Simulation summary

AlCo3Zr2 (R-3m) by DFT-PBEsol → atomic volume 13.9 Å³/atom
TiTaCd2 (P4/mmm) by PBEsol+SOC → magnetic moment per atom 0.23 μ_B/atom
BaInSnH (P3m1) by vdW-DF-C09 → atomic volume 25.8 Å³/atom
Si3C (C2/m), biaxial ε∥ = +1.5%, (001) plane by DFT (LDA) → atomic volume 14.7 Å³/atom
TiZr5O6 (P-6) by AM05 → atomic volume 12.2 Å³/atom
InNiRuSc (F-43m) by MACE-MPA-0 (machine-learned potential) → softest optical mode frequency at q = 0 (negative if unstable) 156.5 cm-1
MgPb2SSe2 (Imm2), ε = +1.5% along [100], all other strain components zero by DFT (r2SCAN) → softest optical mode frequency at q = 0 (negative if unstable) -32.92 cm-1, average ε∞ 11.10, n∞ (orientational average) 3.332
ordered Zn0.2Cd0.2Hg0.6S0.2Te0.8 (Cm) by DFT-PBEsol → atomic volume 31.0 Å³/atom